DFT results

At the r2SCAN level, PbTi3O7 [P21/m] shows a calculated smallest direct gap of 2.70 eV.
At the r2SCAN+rVV10 level, Cd2ZnS3 [Cmc21] shows a bulk modulus B of 68 GPa.
At the isotropic Eliashberg theory in r2SCAN level, Ni5Al6 [Immm] shows a T_c from the isotropic Eliashberg equations using r2SCAN with any SOC correction applied of 0.0 K.
At the r2SCAN level, Sc2ZnS (scandium zinc sulfide) [P63/mmc] shows a mean atomic volume of 19.3 Å³ per atom.
At the r2SCAN+rVV10 level, K2TeSe3 [P21/c] shows a calculated band gap E_g of 2.00 eV.
At the r2SCAN level, GeSiTe3 [P-31m] shows a shear modulus μ of 11 GPa and a Young modulus of 27 GPa.
At the r2SCAN level, the Ce-Hg-Bi compound CeHg2Bi [P4/mmm] shows a mean atomic volume of 27.7 Å³ per atom.
At the r2SCAN+rVV10 level, ZrS2 [P-3m1] shows a BTE-calculated LTC along the a axis at 300 K using r2SCAN of 16.69 W/m·K, a b-axis lattice thermal conductivity at 300 K from the Boltzmann transport equation with r2SCAN of 16.69 W/m·K, a lattice contribution to the c-axis thermal conductivity at 300 K from Boltzmann transport theory at the r2SCAN level of 3.46 W/m·K, a MFP below which phonons contribute 50% of κ_lat at 300 K (r²SCAN, BTE) of 77.8 nm, a r2SCAN-BTE orientationally averaged lattice thermal conductivity at 300 K in the isotopically pure limit of 12.45 W/m·K and a relative weight of four-phonon processes in the scattering of heat-conducting phonons at 300 K (r2SCAN Boltzmann transport) of 6.8 %. As measured, it has a thermal conductivity of 2.22 W/(m K).
According to r2SCAN+rVV10, Cd2Si2AsP3 [C2] has a mean atomic volume of 21.7 Å³ per atom.
At the r2SCAN level, rock-salt strontium telluride shows a BTE-calculated LTC along the a axis at 300 K using r2SCAN of 9.95 W/m·K, a b-axis lattice thermal conductivity at 300 K from the Boltzmann transport equation with r2SCAN of 9.95 W/m·K, a lattice contribution to the c-axis thermal conductivity at 300 K from Boltzmann transport theory at the r2SCAN level of 9.95 W/m·K, a MFP below which phonons contribute 50% of κ_lat at 300 K (r²SCAN, BTE) of 33.2 nm, a r2SCAN-BTE orientationally averaged lattice thermal conductivity at 300 K in the isotopically pure limit of 10.33 W/m·K and a relative weight of four-phonon processes in the scattering of heat-conducting phonons at 300 K (r2SCAN Boltzmann transport) of 17.0 %.
According to AMSET without the carriers' screening of phonons (r2SCAN's bands fitted to HSE06's, with spin-orbit coupling), LiMg2GaSe4 (lithium magnesium gallium selenide) [Pmn21] (temperature: 900, bands: hse06, carriers: holes, doping: 19) has a μ_p at 900 K from AMSET of 2 cm² V⁻¹ s⁻¹, a hole mobility μ_h at 900 K along the second-highest-mobility axis (AMSET) of 2 cm² V⁻¹ s⁻¹, a fraction of hole scattering due to polar phonons in the pure crystal at 900 K of 93 %, a polar optical phonon scattering rate of holes in the pure crystal at 900 K of 449.2 per ps, a hole mobility at p = 10¹⁹ cm⁻³ and 900 K (AMSET) of 2 cm² V⁻¹ s⁻¹ and an AMSET electrical conductivity at 900 K for a hole concentration of 10¹⁹ cm⁻³ of 3 S/cm.
According to r2SCAN+rVV10, CdIn2GeAs4 [I-42m] has a BTE-calculated LTC along the a axis at 300 K using r2SCAN of 10.02 W/m·K, a b-axis lattice thermal conductivity at 300 K from the Boltzmann transport equation with r2SCAN of 10.02 W/m·K, a lattice contribution to the c-axis thermal conductivity at 300 K from Boltzmann transport theory at the r2SCAN level of 9.30 W/m·K, a MFP below which phonons contribute 50% of κ_lat at 300 K (r²SCAN, BTE) of 264.5 nm, a r2SCAN-BTE orientationally averaged lattice thermal conductivity at 300 K in the isotopically pure limit of 9.86 W/m·K and a relative weight of four-phonon processes in the scattering of heat-conducting phonons at 300 K (r2SCAN Boltzmann transport) of 15.4 %.
At the r2SCAN, from the optical spectrum level, Sc3ZrN4 (scandium zirconium nitride) [Cmmm] (wavelength: 633, thickness: 10) shows a free-carrier plasma frequency ω_p of 5.08 eV.
According to HSE06, Mg2WO5 [Cmcm] has a calculated smallest direct gap of 4.29 eV and a calculated band gap with SOC of 3.88 eV.
At the r2SCAN level, Y2HgO4 (yttrium mercury oxide) [P-3m1] shows a volumetric mass density of 6.62 g/cc, a decomposition energy (negative if stable) of -18 meV per atom and a cohesive energy of the solid of 5.77 eV atom⁻¹.
At the r2SCAN+rVV10 level, a (10-1) slab of Sc3SiTe2 [C2/m] shows a surface energy γ of 0.72 J m⁻².
According to r2SCAN, Zn3Se2S [Cc] has a BTE-calculated LTC along the a axis at 300 K using r2SCAN of 15.27 W/m·K, a b-axis lattice thermal conductivity at 300 K from the Boltzmann transport equation with r2SCAN of 13.71 W/m·K, a lattice contribution to the c-axis thermal conductivity at 300 K from Boltzmann transport theory at the r2SCAN level of 15.00 W/m·K, a MFP below which phonons contribute 50% of κ_lat at 300 K (r²SCAN, BTE) of 211.3 nm, a r2SCAN-BTE orientationally averaged lattice thermal conductivity at 300 K in the isotopically pure limit of 15.08 W/m·K and a relative weight of four-phonon processes in the scattering of heat-conducting phonons at 300 K (r2SCAN Boltzmann transport) of 14.0 %.
According to r2SCAN+rVV10, K2TcBr6 (potassium technetium bromide) [Fm-3m] has a largest local moment of 2.20 μ_B, a magnetization of 0.00 T and a ferromagnetic stabilization energy relative to the lowest competing magnetic order of -16 meV per magnetic atom.
According to r2SCAN+U, SrMn(SeO3)2 [P21/c] has a bulk modulus B of 35 GPa.
At the HSE06 level, SrZnH4 (strontium zinc hydride) [I41/a] shows a calculated band gap E_g of 3.58 eV.
At the r2SCAN level, the Ti-Ta compound Ti2Ta5 [I4/mmm] shows a bulk modulus B of 162 GPa.
According to r2SCAN, TiVC2 [R-3m] has a mean interband contribution to Im ε between 800 and 2500 nm of 18.9, an average C_abs/V of a small sphere in water (λ = 700–1350 nm) of 7.3 μm² per μm³ and an average C_abs/V of a small sphere in water (λ = 400–700 nm) of 9.5 μm² per μm³.
According to HSE06 with spin-orbit coupling where it matters, at 300 K, CuPt-ordered GaAlAs2 has a conduction-band DOS effective mass from HSE06 of 0.11 m₀.
According to r2SCAN, for the best-conducting or the mean polarisation, rock-salt scandium arsenide [Fm-3m] has an energy of the first plasmon for the polarisation of highest conductivity or averaged over polarisations of 0.63 eV.
At the G0W0 with spin-orbit coupling level, scheelite-type BaWO4 [I41/a] shows a calculated band gap E_g of 7.31 eV.
According to r2SCAN+rVV10, Ho3AlS6 (holmium aluminum sulfide) [Cmc21] (remark: 4f moments left out) has a net magnetic moment μ of 0.00 μ_B/atom.
According to HSE06, Bi4Mn3ScO12 [C2] has a calculated band gap E_g of 2.22 eV.
At the r2SCAN level, a (101) slab of Sc5SiTe5 [C2/m] shows a WF of 4.02 eV.
At the r2SCAN level, Ag5Cr2F12 (silver chromium fluoride) [C2/m] shows a mean atomic volume of 14.3 Å³ per atom.
According to r2SCAN+rVV10, Sr6Nb7O21 (strontium niobium oxide) [R-3] has a bulk modulus B of 198 GPa.
According to DD-r2SCANH with spin-orbit coupling, Ga2SiTe [P-4m2] has an excess of the smallest direct bandgap over the fundamental bandgap at the DD-r2SCANH level of 0.87 eV.
According to r2SCAN with the gap of HSE06, with independent particles, SrBi6V4O20 (strontium bismuth vanadium oxide) [P-1] has a thin-film extinction coefficient (k) at λ = 248 nm of 0.66 and an index of refraction of the film at 248 nm of 2.84.